- BaIn2Te4Th in P2/m, No. 10: r2SCAN with spin–orbit coupling spin splitting ΔEVB 0.00 meV, spin-splitting coefficient αVB 0.00 eV Å, spin splitting of the conduction band 0.00 meV, SOC-induced spin-splitting parameter α (conduction band) 0.00 eV Å
- MgPd4TiZn2 in P4/mmm, No. 123: r2SCAN enthalpy of formation -0.63 eV per atom